compound  space group  theory  remark  net magnetization [μ_B/atom]
tetragonal Al1 Ge1 O6 Ta1  P42nm, No. 102  DFT (r2SCAN)  -  0.00
tetragonal Ge4 O4 Se4 Si1 Te2  I-4, No. 82  DFT (r2SCAN)  -  0.00
rhombohedral Ba6 O1  R-3, No. 148  r²SCAN+rVV10  -  0.11
monoclinic O8 W3 Zn3  Cm, No. 8  r²SCAN+U  the magnetic order is undecided  0.00